Simulation summary

r2SCAN+rVV10 gives a slab model of the orthorhombic Pca21 Hf₀.₅Zr₀.₅O₂ (011) surface (free-standing, 8 cation layers) (polar axis c, Hf and Zr in alternate planes, with 1 × (3 O replaced by 2 N) on each face per 37 Å² cell) (remark: not checked against measurements; the k-mesh can miss a band edge) an ionisation energy (polarization's positive face) of 4.96 eV, an ionisation energy (polarization's negative face) of 5.54 eV, an electron affinity (polarization's positive face) of 2.36 eV, an electron affinity (polarization's negative face) of 2.94 eV and a calculated band gap (counting any surface states) of 2.6 eV.
one-shot HSE06 on r2SCAN+rVV10 orbitals and geometries predicts that a free-standing (010) film of 2 cation layers cut from polar orthorhombic (Pca21) ZrO2 (polar axis c, with 2 H2O taken up on each face per 27 Å² cell) (remark: this method missed its lab check; sensitive to the arrangement of H; the k-mesh can miss a band edge) has an ionisation energy (from the bulk band edge, mean of both faces) of 7.76 eV.
r2SCAN+rVV10 gives a free-standing (011) film of 6 cation layers cut from polar orthorhombic (Pca21) HfO2 (polar axis c, with 3 H2O taken up on each face and 1 × (H⁺ taken off on the positive face and H⁺ added on the negative face) per 37 Å² cell) (remark: the same calculation in HSE06 missed its lab check; some molecules are loosely bound and turn easily; sensitive to the arrangement of H; the k-mesh can miss a band edge) an ionisation energy (from the bulk band edge, polarization's positive face) of 6.49 eV and an ionisation energy (from the bulk band edge, polarization's negative face) of 6.70 eV.